Crystal  Space group  System  Theory  Remark  Result
clean (0001) surface of ruthenium  -  bis(diethylamino)silane adsorbed on a full inhibitor layer of (dimethylamino)trimethylsilane (bound by SiMe3(NMe2) → SiC5H14N* + ½ H2; 1.9 per nm²), simulation cell cross-section 1.57 nm²  transition-state theory on optB88-vdW//r2SCAN+rVV10  not checked against measurements; it binds more strongly between the inhibitors; with estimated vibrations  log10 of the rate constant for non-dissociative desorption in s⁻¹ at 150 °C 11.9
CH3CH2CH3 adsorbate on a Mo/Si-terminated (110) slab of tetragonal MoSi2  -  -  rev-vdW-DF2  this method missed its lab check on binding energies  ΔG of adsorption at 200 °C and a pressure of 10 Pa, harmonic adsorbate model 0.60 eV; ΔG of adsorption at 300 °C and a pressure of 10 Pa, harmonic adsorbate model 0.81 eV; ΔG of adsorption at 400 °C and a pressure of 10 Pa, harmonic adsorbate model 1.03 eV
NHNH adsorbed on Mo(110)  -  -  optB88-vdW//rev-vdW-DF2  the same calculation in rev-vdW-DF2 missed its lab check on binding energies  ΔG of adsorption at 200 °C and a pressure of 10 Pa, harmonic adsorbate model -2.36 eV; ΔG of adsorption at 300 °C and a pressure of 10 Pa, harmonic adsorbate model -2.10 eV; ΔG of adsorption at 400 °C and a pressure of 10 Pa, harmonic adsorbate model -1.84 eV
amorphous In-Ga-Zn-O (In:Ga:Zn = 1:3:2)  -  H atom (neighbours Ga at 1.81 Å (which has 4 O), In at 2.00 Å (5 O), In at 2.30 Å (5 O); nearest O at 2.40 and 2.40 Å) at an O vacancy holding two H (charge +2; as one H on metal and a hydroxyl; the missing O was bonded to 2 In and 1 Ga; nearest metals Ga at 1.9 Å, In at 2.1 Å, In at 2.2 Å, Ga at 3.2 Å and Ga at 3.2 Å)  r²SCAN  such values missed their lab check, which had only other elements; a learned potential made the glass  ²H quadrupolar coupling constant (C_Q) -0.031 MHz; asymmetry ηQ of the quadrupole coupling tensor 0.57
SrCu2Si2  I4/mmm  r2SCAN structure  r2SCAN + SOC  -  ⟨vF⟩ 8.63 ×10⁵ m/s
amorphous In-Ga-Zn-O (In:Ga:Zn = 1:3:6)  -  H atom (neighbours Zn at 1.74 Å (which has 3 O), Zn at 1.75 Å (3 O); nearest O at 2.42 and 2.45 Å) with the most spin in its sphere at interstitial H (charge 0; as H on metal; nearest metals Zn at 1.7 Å, Zn at 1.7 Å, Ga at 2.8 Å, Zn at 2.8 Å and Zn at 3.1 Å)  LAK on r2SCAN geometries  a learned potential made the glass; the structure isn't a minimum in HSE06; this form is never the stable one in HSE06  s-like net spin within the atom's PAW radius 0.163 electrons
monoclinic hafnium oxide  P21/c  tungsten interstitial, charge +1, spin 1/2, about C1 symmetry, nucleus: Hf with 7 O at 2.07 to 2.31 Å and 1 W at 2.59 Å, 2.59 Å from the atom with the most spin  DD-PBE0 on HSE06 geometries  -  ∫(ρ↑ − ρ↓) dV over the atom's Voronoi cell 0.010 electrons
gallium nitride  -  vacant gallium site paired with the hydrogen interstitial, charge 0, spin 1, about Cs symmetry, nucleus: N with 3 Ga at 1.93 to 1.94 Å, with the most spin, mean of 2 alike  HSE06  -  ¹⁴N HFC principal value Aii (lowest in magnitude) -1.40 MHz; intermediate-magnitude principal value of the ¹⁴N hyperfine tensor -1.58 MHz; ¹⁴N HFC tensor principal value of greatest magnitude 55.0 MHz; core-polarization correction to the ¹⁴N Fermi-contact hyperfine coupling -19.2 MHz
clean GaAs(001)-β2(2×4)  -  reaction PH3(g) → PH2* + H* (dissociative adsorption) at the two atoms of one dimer (bare As and bare As), the dimer is a top one, 2.55 nm² cell  r2SCAN+rVV10  this method missed its lab check on barriers  surface reaction barrier from the adsorbed reactant, E_act 1.60 eV; ΔE‡ measured from the infinitely separated reactants 0.80 eV; Ea,rev (from an intermediate) 1.09 eV
adsorbate-free CoSi2(111) cut to expose an intact Si-Co-Si sandwich layer  -  C atom (bonded to 3 H and Al; one of 2 alike) of intact adsorbed AlMe3, adsorbate coverage of 0.91 per nm²  PBEsol ΔSCF on r2SCAN+rVV10 geometries  not checked against measurements; at best metastable, as a reacted form is lower  C 1s core-level shift with respect to C bound to 3 H and Al in gaseous TMA, after addition of the adsorbate-free surface work function -1.39 eV
a-SiO2 with a surface OH coverage of 4.1 per nm²  -  benzoic acid adsorbed, 1.45 nm² slab cell, gas phase at 10 Pa  transition-state theory on HSE06-D3(BJ)//r2SCAN+rVV10  not checked against measurements; one patch of a glass that a learned potential made; the slab has a lower form  log10 θ_mol,eq (fractional, non-reactive) at 250 °C -1.1
monoclinic (P21/c) ZrO2 with Ga on 6.25% of the cation sites and compensating vacancies on 1.56% of the O sites  -  clamped to the polar phase's (111) plane at +1% biaxial strain, in its own lowest orientation, one quasi-random Zr30Ga2O63 cell  r2SCAN+rVV10  -  mean Bader net atomic charge on gallium 1.99 e; mean Bader net atomic charge on zirconium 2.68 e; mean Bader net atomic charge on oxygen -1.34 e
two-atom system of uncharged Si and Hf in free space  -  collision treated classically, repulsive wall only, lowest state found, as a function of relative translational energy  scalar-relativistic LDA  not checked against measurements  momentum-transport cross section for collisions at 100 eV 3.88 Å²; momentum-transport cross section for collisions at 300 eV 2.38 Å²; momentum-transport cross section for collisions at 1000 eV 1.22 Å²; momentum-transport cross section for collisions at 3000 eV 0.623 Å²
unimolecular decomposition of SiF2ClI(g) to SiF2I(g) and Cl(g)  -  -  ωB97M-V//ωB97X-D3(BJ)  not checked against measurements  bond cleavage energy at 0 K 4.84 eV
ordered Ga0.125Al0.875N  Cm  nitrogen-site chlorine, ordered alloy, Wyckoff position 4b coordinated by 3 Al and 1 Ga atoms at 1.90 Å on average  r2SCAN with HSE06 band edges  a lower state may be missing  highest thermodynamically stable charge state 2 e; lowest stable charge state 0.00 e
the aqueous cleavage of the Ti-N bond of Ti(OOH)(OH)2-NHTi(OH)3 (a cluster model of titanium nitride in peroxide) by HO2⁻ (keeping its O-O bond)  -  3 further explicit waters, etchant at 1 mol/L, a path on which the metal first binds the new group  ωB97M-V/C-PCM//B3LYP-D4  this method missed its lab check; the change with temperature is unreliable; the metal has fewer neighbors than in many solids, so may react far more easily than its film; the metal may hold too few waters; ωB97M-V's barriers on metals are below measured ones; forms with a further bridge, which can be much lower, were left out  log10(k_Eyring/s⁻¹) per bond at 80 °C with 1 mol/L etchant 7.4